hybrid DFT (HSE06) run on ZrSiO4 (zirconium orthosilicate) (space group No. 141), Ir substituting for Si, μ_i = μ_i(pure element) for every species (remark: a hybrid suits this metal reservoir poorly; not checked against measurements) finished: defect formation energy E^f for a mid-gap Fermi level = 9.94 eV, stable charge state q at midgap E_F = 0.00 e, defect formation energy of the +3 charge state for E_F at the valence band edge = 6.15 eV, defect formation energy of the +2 charge state for E_F at the valence band edge = 6.46 eV, defect formation energy of the +1 charge state for E_F at the valence band edge = 7.75 eV, defect formation energy of the 0 charge state for E_F at the valence band edge = 9.94 eV
r2SCAN with HSE06 band edges run on magnesium zinc selenide (MgZn7Se8) (space group No. 216), Cr at an interstitial site, ordered compound, μ_i set to the pure elements (remark: a lower state may be missing; not checked against measurements) finished: defect formation energy E^f for a mid-gap Fermi level = 1.58 eV, stable charge state q at midgap E_F = 1 e